With GGA-PBEsol, we obtain for Ni2Pb7Sn (C2) (remark: doubtful: the cell and its end members may not have kept one structure) an energy relative to the composition-weighted average of NiSn4 and NiPb4 in their I4/mmm forms of 2.802 meV atom⁻¹.